First-principles data

| formula | space group | functional | remark | result |
|---|---|---|---|---|
| MgCu2-type Fe<sub>2</sub>Pr | - | r²SCAN | 4f moments left out | magnetic moment 1.37 μB/atom |
| ThPo4Te | Cmcm | r²SCAN+D4 | - | magnetic moment 0.00 μB/atom |
| Au<sub>2</sub>BaSb<sub>4</sub>Y<sub>2</sub>Zn | I-42d | r²SCAN | - | theoretical band gap 0.00 eV |
| B<sub>4</sub>RuTc | Pmmn | r²SCAN | - | bulk modulus 319 GPa |